When MnRh₅Ga₄ [No. 123] is calculated with DFT-r2SCAN, the number of 4p electrons per gallium atom in filled states is 2.1 and the normalized first moment of the occupied Ga 4p projected density of states about E_F is -4.71 eV. We ran r2SCAN+U on KCu₄MgV₃O₁₃ [No. 11] and found that its number of 2p electrons per oxygen atom in filled states is 5.0 and its occupied O 2p band center relative to the valence band maximum is -2.71 eV. When EuGdRuH₆ [No. 216] is calculated with DFT-r2SCAN, the local magnetic moment on Eu is 6.71 μ_B, the local magnetic moment on Gd is 7.11 μ_B and the local magnetic moment on Ru is 0.07 μ_B. We ran r2SCAN+rVV10 on Cs₂AmBr₆ [No. 164] and found that its hole effective mass m_h* in the (001) plane is 1.3 m0 and its hole effective mass along the c axis is 1.9 m0. We ran r2SCAN+rVV10 on La₅In₂Bi₂ [No. 64] and found that its volume per atom is 34.2 Å³ per atom. We ran DFT-r2SCAN on LaPtTl [No. 189] and found that its interband imaginary permittivity ε″ at 3 eV is 13 and its interband imaginary permittivity ε″ at 5 eV is 9.1. We ran DFT-r2SCAN on Sr(AsF₆)(BF₄) [No. 62] and found that its nearest-neighbour B–F distance is 1.39 Å, its nearest-neighbour As–F distance is 1.71 Å and its nearest-neighbour Sr–F distance is 2.45 Å. When ordered Hf₀.₈₇₅Ti₀.₁₂₅O₂ [No. 1] is calculated with DFT-r2SCAN, the mean net atomic charge of Hf from Bader analysis is 2.74 e, the mean net atomic charge of Ti from Bader analysis is 2.36 e and the mean net atomic charge of O from Bader analysis is -1.34 e. We ran r2SCAN + spin-orbit coupling on C₃₂H₃₂N₂O₄S₄ [No. 2] and found that its hole-band spin splitting is 0.00 meV, its valence-band spin-splitting strength α_v is 0.00 eV Å, its conduction band spin-splitting energy is 0.00 meV and its linear spin-splitting coefficient of the conduction band is 0.00 eV Å. We ran DFT-r2SCAN on V₃Mn₂Al₃ [No. 71] and found that its V 3d contribution to N(E_F) in states per eV per V atom is 0.58, its Mn 3d contribution to N(E_F) in states per eV per Mn atom is 0.39 and its Al 3p contribution to N(E_F) in states per eV per Al atom is 0.16. We ran DFT-r2SCAN on Mg₃Ru₃Ge₂Si [No. 189] and found that its real part of the dielectric constant at a wavelength of 633 nm is 8.0 and its absorptive part ε_2 of the complex permittivity for 633 nm light is 18. We ran r2SCAN shifted to the HSE06 gap on Cu₂HfS₃ [No. 12] and found that its n(0) is 2.84, its ion-clamped dielectric constant is 8.04, its real refractive index (589 nm) is 3.31, its optical anisotropy Δn in the long-wavelength limit is 0.097, its birefringence (λ = 589 nm) is 0.311 and its direct-transition absorption onset at α = 1 × 10⁴ cm⁻¹ is 2.01 eV. When Ta₅Al₃C [No. 193] is calculated with DFT-r2SCAN, the optical reflectivity R at 450 nm is 51 %, the optical reflectivity R at 550 nm is 54 %, the optical reflectivity R at 633 nm is 54 % and the optical reflectivity R at 650 nm is 53 %. When Sr₂BiAlTe₅ [No. 36] is calculated with r2SCAN+rVV10, the hydrostatic pressure coefficient of the energy gap is -10.8 meV/GPa, the calculated dE_g/d ln V is 0.38 eV, the calculated volume deformation potential of the minimum direct band gap is 0.74 eV and the bulk modulus under hydrostatic loading is 35.4 GPa. We ran DFT-HSE06 on PbEu3I8 [P3m1] and found that its calculated bandgap energy is 2.22 eV. When ZnAl₁₀O₁₆ [No. 160] is calculated with DFT-r2SCAN, the E(VB) − E(VB−1) is 0.00 eV. We ran DFT-r2SCAN on Ba₂Zn₃ [No. 166] and found that its calculated bandgap energy is 0.00 eV. We ran DFT-r2SCAN on Mo₂Mn₄Al₃C₃ [No. 15] and found that its Mo 4d contribution to N(E_F) in states per eV per Mo atom is 1.02, its Mn 3d contribution to N(E_F) in states per eV per Mn atom is 0.76, its Al 3p contribution to N(E_F) in states per eV per Al atom is 0.15 and its C 2p contribution to N(E_F) in states per eV per C atom is 0.11. When Ni₂Se [No. 63] is calculated with DFT-HSE06, the largest sphere-integrated Ni moment magnitude is 1.06 μ_B. When La2Pd2Ga [C2/m] is calculated with DFT-r2SCAN, the width of the hyperbolic region is 0.00 eV and the average interband ε₂ between 800 and 2500 nm is 46. When MnCr2Te4 [Fd-3m] is calculated with r2SCAN+rVV10, the g(E_F) is 0.072 per eV per atom. When SrLaRh5As2 [P4/mmm] is calculated with DFT-r2SCAN, the absolute value of the nuclear quadrupole coupling constant of lanthanum is 26.9 MHz, the highest nuclear quadrupole resonance frequency of lanthanum is 5.77 MHz, the As-site V_zz is 13.8 ×10²¹ V/m², the (V_xx − V_yy)/V_zz at the As site is 0.00, the absolute value of the nuclear quadrupole coupling constant of arsenic is 104 MHz and the highest nuclear quadrupole resonance frequency of arsenic is 51.8 MHz. We ran DFT-r2SCAN on Tl₂O₃ [No. 206] and found that its O-site V_zz is 2.91 ×10²¹ V/m², its (V_xx − V_yy)/V_zz at the O site is 0.69, its absolute value of the nuclear quadrupole coupling constant of oxygen is 1.80 MHz and its highest nuclear quadrupole resonance frequency of oxygen is 0.501 MHz. We ran DFT-r2SCAN on Hf₄NiSi [No. 124] and found that its net magnetic moment μ is 0.07 μB/atom.